First-principles data

We ran PBE on MnTaO$_4$ (P2/c) and found that its calculated density is 7.43 g/cm^3, its energy above the convex hull of competing phases is 26 meV/atom and its cohesion energy is 6.40 eV per atom.
When Rb$_3$Lu$_2$CrO$_6$ (C2/m) is calculated with r2SCAN, the calculated density is 6.91 g/cm^3, the energy above the convex hull of competing phases is 52 meV/atom and the cohesion energy is 5.22 eV per atom.
When Cs2OsO4Cl2 (P-4) is calculated with HSE06, the theoretical direct band gap is 1.94 eV.
When Ag3Ni2Cl10 (C2/m) is calculated with r2SCAN+U+rVV10, the mean atomic volume is 22.1 A^3/atom.
When hafnium trihydride (Fm$\bar{3}$m) is calculated with r2SCAN, the calculated density is 11.18 g/cm^3, the energy above the convex hull of competing phases is 244 meV/atom, the cohesion energy is 3.50 eV per atom and the total density of states (TDOS) at E$_F$ is 0.43 per eV per atom.
When Li$_2$FeSi (F$\bar{4}$3m) (double counting: fixed, kelvin: 600) is calculated with PBEsol+DMFT at 600 K with a fixed double counting, the magnetic-ion contribution to the states at the poorer edge of the DMFT gap (0 if there is no gap or a wide band sets it) is 0.0 %.
We ran HSE06 on TlPaF6 (P63/mmc) and found that its theoretical electronic band gap is 4.84 eV.
When Li$_2$NiH$_6$ (P4$_2$/mnm) (non-spin-polarized) is calculated with r2SCAN, the calculated density is 1.81 g/cm^3 and the cohesion energy is 2.57 eV per atom.
We ran r2SCAN on Y$_6$CoBi$_2$ (P$\bar{6}$2m) and found that its average F binding energy at interstitial sites is 5.34 eV per atom, its volume expansion upon F insertion is 2.6 %, its number of F atoms inserted per formula unit is 1, its energy of the F-filled structure relative to competing phases is 63 meV/atom and its avg. E$_{bind}$ of F inserted into the host is 5.34 eV.
We ran r2SCAN+U+rVV10 on Zn3MnO4 (R3m) and found that its largest atom-resolved magnetic moment is 3.94 μ_B, its magnetization is 0.00 T and its min(E$_{non}$-FM) − E$_{FM}$ is -139 meV per magnetic atom.
When NaYS2 (R-3m) is calculated with r2SCAN, the bulk modulus K is 49 GPa.
We ran PBE on Cs$_2$TlBr$_3$ (P$\bar{3}$m1) and found that its theoretical electronic band gap is 3.51 eV.
When sodium thiophosphate (I$\bar{4}$3m) is calculated with r2SCAN, the calculated density is 2.24 g/cm^3, the energy above the convex hull of competing phases is 6 meV/atom and the cohesion energy is 3.35 eV per atom. In the lab, it shows a density of 2.2 g/cm³ (cubic, approximate value).
We ran PBEsol+U+V on Ca$_4$FeO$_5$ (Cm) (element: Fe) and found that its average linear-response Hubbard U is 6.57 eV, its average metal–ligand intersite Hubbard V from linear response is 0.74 eV and its d character of the VBM (PBEsol+U+V) is 25 %.
When CsTl$_2$I$_4$ (I4/mmm) is calculated with r2SCAN+rVV10, the mean atomic volume is 45.9 A^3/atom.
When LaCoAsH (P4/nmm) is calculated with r2SCAN, the calculated density is 7.05 g/cm^3.